With DFT-r2SCAN, we obtain for Rb2CdPd3F12 (C2/m, monoclinic) a mean atomic volume of 17.2 Å^3/atom.